Task: estimate the r2SCAN result for the (1-11) surface of NiAl8Si7O28 (space group P1).
Answer: surface energy 1.11 J/m2

Q: What does r²SCAN+rVV10 give for the (102) surface of Ga4GeSb2Se (space group I-42m)?
A: The surface energy is 0.70 J/m2.

Q: What does r²SCAN+rVV10 give for Sn5O6(010) surface (space group P21/c) (remark: perhaps lowered by a distortion)?
A: The surface energy is 0.45 J/m2.

Q: What does r2SCAN give for Ba7MgMn4Fe4O24(110) surface (space group Cm)?
A: The surface energy is 1.02 J/m2.

Q: What does r²SCAN+D4 give for Ho3AlC3(201) surface (space group Pmma)?
A: The surface energy is 1.74 J/m2.

Q: What does r2SCAN give for Mg2PdCd2(001) surface (space group I4/mmm)?
A: The surface energy is 0.81 J/m2.

Q: What does r2SCAN give for the (211) surface of rock-salt ZrB (space group Fm-3m)?
A: The surface energy is 1.53 J/m2.

Task: estimate the r2SCAN result for the (01-1) surface of Ca7Ag(O2)8 (space group P1) (remark: may be polar).
Answer: surface energy 0.67 J/m2